InGaZnO4 with an amorphous structure, O atom (bonded to 1 Ga and 2 Zn at 1.83 to 1.92 Å), defect-free, melt-quenched sample 3
functional: HSE06 on r²SCAN geometries
remark: such values missed their lab check; a learned potential made the glass
electric quadrupole coupling constant C_Q of the O-17 nucleus: 5.98 MHz